Computed values

c-boron nitride, Al_{i} center / DFT-HSE06 (remark: the guest may have taken a host atom's site) / d_min(Al–N), q = +3: 1.74 Å / d_min(Al–N), q = +1: 1.75 Å / d_min(Al–N), q = 0: 1.77 Å / d_min(Al–N), q = -1: 1.78 Å